First-principles data

formula; space group; method; calculated band-gap energy [eV]
MgAgGaSe3; Cm; rSCAN; 0.69